ordered Rb2S0.5Se0.5 [#123], (001) biaxial strain, ε = -1%
functional: vdW-DF-cx
E(ε) − E(0): 0.974 meV per atom
average in-plane normal stress (+ tensile, − compressive): -0.375 GPa